Compound, Space group, Theory, Total magnetic moment per atom [Bohr magnetons per atom]
Cu3Hg, "P63/mmc, hexagonal", r²SCAN, 0.00
KVWO6, "P212121, orthorhombic", r²SCAN, 0.00